La$_2$Mn$_3$RhP$_4$ (No. 115), copper substituting for manganese (site 3 of 3), site fraction 1/9 / r2SCAN+rVV10 / spin polarisation near the Fermi level: -2.64 % / largest spin moment on one atom: 3.494 μB
Eu$_2$SO$_6$ (No. 15), neutral interstitial hydrogen atom, periodic cell with 36 atoms / DFT-HSE06 / spin polarisation near the Fermi level: 100 % / net spin moment of the cell: 49 μB